HSE predicts that the Au–N complex (Au<sub>Si</sub>–N<sub>Si</sub>) in silicon (charge 0, spin 1, about C3v symmetry, nucleus: Si with 4 Si at 2.36 Å, 5.9 Å from the atom with the most spin, mean of 3 alike) (remark: the ground state is unsure; the isotropic part lacks core polarization) has a principal ²⁹Si hyperfine value (smallest in size) of -4.77 MHz, a principal ²⁹Si hyperfine value (middle in size) of -4.90 MHz and a principal ²⁹Si hyperfine value (largest in size) of -8.84 MHz.